First-principles data

An O atom (bonded to 2 Ga and 1 Zn at 1.84 to 1.93 Å) in InGaZnO4 in the amorphous phase (quenched structure 2, no defects) was studied in LAK on r2SCAN geometries (remark: such values missed their lab check; a learned potential made the glass), where its quadrupole coupling C_Q of ¹⁷O equals 3.94 MHz.